DFT results

compound & symmetry & functional & remark & lowest optical phonon at the zone centre (negative if imaginary) [cm⁻¹] \\
\hline
AuGaGeSe4 & I-4 & MACE-MPA-0 (machine-learned potential) & - & 26.89 \\
Ba4Co & Pm-3m & HISS & - & 30.61 \\
Ba2MnN3 & P-1 & PET-OMat-S (machine-learned potential) & - & 71.79 \\
TaRuCu4 & F-43m & SevenNet-0 (machine-learned potential) & - & 63.89 \\
RuCoCu2Al6 & P3m1 & HSE & - & 99.82 \\
Pd3Ag2Sb & Cmmm & PET-OMat-S (machine-learned potential) & - & 77.43 \\
ZrIrSb & P-62m & GGA-PBEsol & - & -49.98 \\
Mg2Co2Pb & P4/mbm & SevenNet-l3i5 (machine-learned potential) & doubtful: it relaxed to a cell whose proportions differ from the given one's by over 8% & 27.09 \\
CaAuP & I-4m2 & r²SCAN & - & 51.06 \\
CaRuIn & Pnma & MACE-MPA-0 (machine-learned potential) & - & 51.33 \\
MnPtCoSn & F-43m & MACE-MPA-0 (machine-learned potential) & - & 122.3 \\
Zr3Mo13 & Amm2 & GGA-PBEsol & - & 100.2 \\